Computed values

r2SCAN+rVV10 gives Ba2YInS5 in Cmc21 an energy separation between the two highest valence bands of 0.00 eV.